NbVFe2 in P4/mmm, No. 123 / GGA-PBEsol / near-Fermi-level density of states (DOS, window half-width ≈ 0.2 eV): 1.011 states/eV per atom / average electron speed at the Fermi level: 2.862 10⁵ m/s / spin polarisation of the electronic states near the Fermi level: -10.79 % / G_H: 87.24 GPa / modulus of elasticity (Hill average): 233.7 GPa / C11: 406.7 GPa
(010) Mg5Rh6Sn surface in Cmmm, No. 65, 19.7 Å slab / GGA-PBEsol (remark: doubtful) / near-Fermi-level density of states (DOS, window half-width ≈ 0.2 eV): 0.506 states/eV per atom
V3SiC in Pnma, (001) surface, 16.7 Å film / GGA-PBEsol / near-Fermi-level density of states (DOS, window half-width ≈ 0.2 eV): 0.753 states/eV per atom
(10-11) Pd6AuIn8 surface in R-3, No. 148, 12.5 Å slab / r2SCAN+SOC / near-Fermi-level density of states (DOS, window half-width ≈ 0.2 eV): 0.453 states/eV per atom
(100) Ti2Ir surface in I4/mmm, No. 139, 6.1 Å slab / GGA-PBEsol / near-Fermi-level density of states (DOS, window half-width ≈ 0.2 eV): 1.254 states/eV per atom
Ir2Ni in Pnma, (001) surface, 3.9 Å film / GGA-PBEsol / near-Fermi-level density of states (DOS, window half-width ≈ 0.2 eV): 1.309 states/eV per atom / spin polarisation of the electronic states near the Fermi level: 0.36 % / max. atomic spin moment m_s: 0.693 μB
(10-11) Ta7V6 surface in R-3m, No. 166, 8.6 Å slab / r2SCAN+rVV10 / near-Fermi-level density of states (DOS, window half-width ≈ 0.2 eV): 1.164 states/eV per atom
(111) PuRh3 surface in Pm-3m, No. 221, 6.8 Å slab / LDA (VWN) / near-Fermi-level density of states (DOS, window half-width ≈ 0.2 eV): 4.436 states/eV per atom
(0001) Sc4Ir2Rh surface in R-3m, No. 166, 21.9 Å slab / HSE12s / near-Fermi-level density of states (DOS, window half-width ≈ 0.2 eV): 0.554 states/eV per atom
CaFe2SiP, film with its surfaces parallel to the (100) planes, ~8 Å thick, outermost Ca replaced by Sr / r²SCAN / near-Fermi-level density of states (DOS, window half-width ≈ 0.2 eV): 0.406 states/eV per atom / spin polarisation of the electronic states near the Fermi level: -14.33 % / max. atomic spin moment m_s: 2.471 μB
(11-20) MgYNi2Ga2 surface in P-3m1, No. 164, 6.2 Å slab / GGA-PBEsol / near-Fermi-level density of states (DOS, window half-width ≈ 0.2 eV): 0.617 states/eV per atom
ScPt2In in Fm-3m / DFT-LDA / near-Fermi-level density of states (DOS, window half-width ≈ 0.2 eV): 0.461 states/eV per atom / average electron speed at the Fermi level: 7.380 10⁵ m/s
Mg5Y in P4/mmm, No. 123 / r2SCAN+D3(BJ) (remark: doubtful) / near-Fermi-level density of states (DOS, window half-width ≈ 0.2 eV): 0.480 states/eV per atom
(10-11) D019 WIr3 surface, 6.4 Å slab / DFT-LDA (remark: doubtful) / near-Fermi-level density of states (DOS, window half-width ≈ 0.2 eV): 0.927 states/eV per atom
Rh2PtIn in I4/mmm, No. 139 / HSE / near-Fermi-level density of states (DOS, window half-width ≈ 0.2 eV): 0.959 states/eV per atom / average electron speed at the Fermi level: 2.893 10⁵ m/s
SrAuBi in F-43m, No. 216 / BEEF-vdW / near-Fermi-level density of states (DOS, window half-width ≈ 0.2 eV): 0.115 states/eV per atom
Pt2B, film with its surfaces parallel to the (010) planes, ca. 8 Å thick / TM (remark: doubtful) / near-Fermi-level density of states (DOS, window half-width ≈ 0.2 eV): 0.329 states/eV per atom
Mg3Ga, film with its surfaces parallel to the (111) planes, ~12 Å thick, outermost Ga replaced by In / GGA-PBEsol (remark: doubtful) / near-Fermi-level density of states (DOS, window half-width ≈ 0.2 eV): 0.376 states/eV per atom
Ti4RuFe3 in P4/mmm, No. 123 / GGA-PBEsol / near-Fermi-level density of states (DOS, window half-width ≈ 0.2 eV): 0.343 states/eV per atom / G_H: 102.5 GPa / modulus of elasticity (Hill average): 265.5 GPa / C11: 419.3 GPa / C12: 112.4 GPa / C13: 113.9 GPa
(100) Zr2Al3 surface in Fdd2, No. 43, 4.8 Å slab / DFT-LDA / near-Fermi-level density of states (DOS, window half-width ≈ 0.2 eV): 0.963 states/eV per atom
V3Te2 in I4/mmm, No. 139 / HISS+SOC / near-Fermi-level density of states (DOS, window half-width ≈ 0.2 eV): 0.371 states/eV per atom
Mg5In in Amm2, (100) surface, 6.5 Å film / r2SCAN+SOC / near-Fermi-level density of states (DOS, window half-width ≈ 0.2 eV): 0.522 states/eV per atom
(101) RhCu4Zn5 surface in P4/mmm, No. 123, 11.6 Å slab / GGA-PBEsol (remark: doubtful) / near-Fermi-level density of states (DOS, window half-width ≈ 0.2 eV): 0.323 states/eV per atom
MgLaGa2Al in I-4m2, No. 119 / r²SCAN / near-Fermi-level density of states (DOS, window half-width ≈ 0.2 eV): 0.464 states/eV per atom
Yb3Co in Pnma, (100) surface, 7.1 Å film / GGA-PBEsol / near-Fermi-level density of states (DOS, window half-width ≈ 0.2 eV): 7.996 states/eV per atom
Sr5Ga2 in C2/c, (001) surface, 8.1 Å film / GGA-PBEsol / near-Fermi-level density of states (DOS, window half-width ≈ 0.2 eV): 1.218 states/eV per atom
(110) Cr3Pd2 surface in I4/mmm, No. 139, 5.9 Å slab / r2SCAN+SOC (remark: doubtful) / near-Fermi-level density of states (DOS, window half-width ≈ 0.2 eV): 0.971 states/eV per atom / max. atomic spin moment m_s: 3.946 μB / maximum magnitude of the site-projected orbital moment: 0.027 μB
(110) WMoSi2 surface in P4mm, No. 99, 8.9 Å slab / HSEsol / near-Fermi-level density of states (DOS, window half-width ≈ 0.2 eV): 0.336 states/eV per atom
ZrPdIn2, film with its surfaces parallel to the (001) planes, thickness t ≈ 10 Å (ordered-cell indices), Al substitution at the outermost In sites / r²SCAN / near-Fermi-level density of states (DOS, window half-width ≈ 0.2 eV): 0.596 states/eV per atom
FePdSb4 in P21/c, (010) surface, 9.5 Å film / WC (remark: doubtful: the cells may differ in a second way, such as a distortion that only some of them made, so their differences needn't come from the stated change) / near-Fermi-level density of states (DOS, window half-width ≈ 0.2 eV): 0.638 states/eV per atom
(010) TiWB2 surface in Pmc21, No. 26, 13.4 Å slab / HISS / near-Fermi-level density of states (DOS, window half-width ≈ 0.2 eV): 0.247 states/eV per atom
NbW2Mo4 in Fmmm / r2SCAN+SOC / near-Fermi-level density of states (DOS, window half-width ≈ 0.2 eV): 0.434 states/eV per atom